Calculated properties

Calculations on Ce3PdPt2TlPb2 (Amm2, orthorhombic) with r2SCAN yield a nearest neighbours (Pd–Pb) of 2.84 Å, a nearest neighbours (Pd–Tl) of 2.86 Å, a nearest neighbours (Pt–Tl) of 2.97 Å and a nearest neighbours (Ce–Pt) of 3.10 Å.
Calculations on C13H8I2O (Ccc2, orthorhombic) with r2SCAN+rVV10 yield a nearest neighbours (C–H) of 1.08 Å, a nearest neighbours (C–O) of 1.23 Å, a nearest neighbours (C–C) of 1.39 Å and a nearest neighbours (C–I) of 2.10 Å.
With r2SCAN+rVV10, we obtain for LuTeCl (Pmmn, orthorhombic) a nearest neighbours (Lu–Cl) of 2.61 Å and a nearest neighbours (Lu–Te) of 2.98 Å.
With r2SCAN+rVV10, we obtain for cubic K2SnBr6 (Fm-3m) a nearest neighbours (Sn–Br) of 2.61 Å and a nearest neighbours (K–Br) of 3.71 Å.
Calculations on InBi5 (Cmmm, orthorhombic) with r2SCAN+rVV10 yield a nearest neighbours (Bi–Bi) of 3.30 Å and a nearest neighbours (In–Bi) of 3.34 Å.
Calculations on ZrIr3 (P6_3/mmc, hexagonal) with r2SCAN yield a nearest neighbours (Ir–Ir) of 2.73 Å and a nearest neighbours (Zr–Ir) of 2.82 Å.
Calculations on Ni5Cu3Zn3 (P1) with r2SCAN yield a nearest neighbours (Cu–Zn) of 2.47 Å, a nearest neighbours (Ni–Ni) of 2.47 Å, a nearest neighbours (Ni–Zn) of 2.47 Å and a nearest neighbours (Ni–Cu) of 2.49 Å.
Calculations on Zr3IrAu2Zn3 (P-62m, hexagonal) with r2SCAN yield a nearest neighbours (Ir–Zn) of 2.67 Å, a nearest neighbours (Au–Zn) of 2.71 Å and a nearest neighbours (Zr–Ir) of 2.76 Å.
Calculations on Fe(N2H5)2(SO4)2 (P-1) with r2SCAN+U+rVV10 yield a nearest neighbours (N–H) of 1.02 Å, a nearest neighbours (S–O) of 1.48 Å and a nearest neighbours (Fe–O) of 2.10 Å.
Calculations on Na2HF (R-3m) with r2SCAN yield a nearest neighbours (Na–F) of 2.32 Å and a nearest neighbours (Na–H) of 2.36 Å.
Calculations on Sr2In (Pnma, orthorhombic) with r2SCAN yield a nearest neighbours (Sr–In) of 3.42 Å.
With r2SCAN, we obtain for KCaNb2O6F (Imma, orthorhombic) a nearest neighbours (Nb–O) of 1.98 Å, a nearest neighbours (Ca–F) of 2.15 Å and a nearest neighbours (K–F) of 2.45 Å.
With r2SCAN+rVV10, we obtain for C4H16Cl4N2O2Pd (P2_1/c, monoclinic) a nearest neighbours (H–O) of 0.97 Å, a nearest neighbours (N–H) of 1.03 Å, a nearest neighbours (H–C) of 1.09 Å, a nearest neighbours (H–Cl) of 2.24 Å and a nearest neighbours (Pd–Cl) of 2.30 Å.
With r2SCAN+rVV10, we obtain for C7H5BrN2S (P-1, triclinic) a nearest neighbours (C–H) of 1.08 Å, a nearest neighbours (C–N) of 1.32 Å, a nearest neighbours (C–C) of 1.36 Å, a nearest neighbours (C–S) of 1.70 Å and a nearest neighbours (C–Br) of 1.88 Å.
Calculations on hörnesite (Mg3(AsO4)2·8H2O) with r2SCAN+rVV10 yield a nearest neighbours (H–O) of 0.98 Å, a nearest neighbours (As–O) of 1.68 Å and a nearest neighbours (Mg–O) of 2.02 Å.
Calculations on Hf2CoPd (C2/m, monoclinic) with r2SCAN yield a nearest neighbours (Hf–Co) of 2.60 Å and a nearest neighbours (Hf–Pd) of 2.76 Å.
Calculations on LaYCu4Sn4 (P4mm, tetragonal) with r2SCAN yield a nearest neighbours (Cu–Sn) of 2.49 Å, a nearest neighbours (Y–Cu) of 3.27 Å and a nearest neighbours (La–Sn) of 3.38 Å.
With r2SCAN, we obtain for ScIrSn (P6_3/mmc, hexagonal) a nearest neighbours (Ir–Sn) of 2.65 Å and a nearest neighbours (Sc–Sc) of 3.04 Å.
Calculations on Li2ThS3 (C2/m, monoclinic) with r2SCAN yield a nearest neighbours (Li–S) of 2.73 Å and a nearest neighbours (Th–S) of 2.77 Å.
Calculations on TiPtCuZn (F-43m, cubic) with r2SCAN yield a nearest neighbours (Pt–Zn) of 2.64 Å, a nearest neighbours (Ti–Cu) of 2.64 Å and a nearest neighbours (Ti–Pt) of 2.64 Å.
With r2SCAN+U, we obtain for FePtSnO6 (P4_2nm, tetragonal) a nearest neighbours (Pt–O) of 1.95 Å, a nearest neighbours (Fe–O) of 1.99 Å and a nearest neighbours (Sn–O) of 2.04 Å.
With r2SCAN, we obtain for SmAu2Al2 (P4/nmm, tetragonal) a nearest neighbours (Au–Al) of 2.48 Å and a nearest neighbours (Sm–Al) of 3.32 Å.
With r2SCAN+U, we obtain for Sr2MnSnO6 (P4/mmm, tetragonal) a nearest neighbours (Mn–O) of 1.86 Å, a nearest neighbours (Sn–O) of 1.97 Å and a nearest neighbours (Sr–O) of 2.70 Å.
Calculations on NaYPaS4 (Imma, orthorhombic) with r2SCAN+rVV10 yield a nearest neighbours (Na–S) of 2.72 Å, a nearest neighbours (Pa–S) of 2.72 Å and a nearest neighbours (Y–S) of 2.74 Å.